DFT results

compound, space group, case, method, calculated energy band gap [eV]
ordered BeTe0.25Se0.75, #215, -, rSCAN, 2.4
AgHF2, #166, P = 12 GPa, GW (G₀W₀@PBE), 3.4